Calculations on orthorhombic copper gallium sulfide Cu3GaS6 (#65) with DFT (r2SCAN) (remark: doubtful: it relaxed to a cell whose proportions differ from the given one's by over 8%) yield a calculated band-gap energy of 0.00 eV.

With PBEsol+DMFT, we obtain for hexagonal iron gallium silicide Fe6GaSi (#187) a calculated band-gap energy of 0.00 eV.

With DFT (LDA), we obtain for cubic barium thallium oxide BaTlO3 (#221) a volume of 15.1 A^3/atom.

Calculations on Hf2CdC (Cmcm) with DFT (r2SCAN) yield a density of states within about 0.2 eV of the Fermi energy of 0.324 states/eV per atom.

Calculations on tetragonal Pd2AgCu3 intermetallic (#139) (I4/mmm ordered phase, 56% dissimilar pairs) with DFT (r2SCAN) yield a ΔHf of -0.08 eV atom⁻¹.

Calculations on hexagonal LiICl2 (#194) (P = 1 GPa) with N12-SX yield an onset energy of strong light absorption (abs. coeff. 10/μm) of 4.564 eV, a reflectance at 589 nm of 12.00 %, a real part of the complex refractive index at 589 nm of 2.060, an extinction coefficient at 589 nm of 0.003, a real part of the complex refractive index at 193 nm of 1.045 and an extinction coefficient at 193 nm of 1.204.

Calculations on tetragonal barium zirconium tin oxide Ba2ZrSnO6 (#123) with DFT (PBEsol) (remark: doubtful) yield a hole eff. mass (directional harmonic avg.) of 1.336 mₑ.

Calculations on rhombohedral CaBiSbB2O7 (#146) with SCAN yield a hole eff. mass (directional harmonic avg.) of 2.300 mₑ.

With hybrid DFT (HSE06), we obtain for parawollastonite-type cadmium metasilicate a me* of 0.39 mₑ.

Calculations on trigonal BaSbAsO6 (#149) with DD-RSH-CAM yield a calculated direct gap Eg,dir of 6.863 eV.

Calculations on tetragonal Cs2K2Mg4Sb3As (#107) with hybrid DFT (HSE06) yield a me* of 0.18 mₑ.

Calculations on MgZrRhIn (F-43m) with DFT (r2SCAN) yield a ΔHf of -0.55 eV atom⁻¹.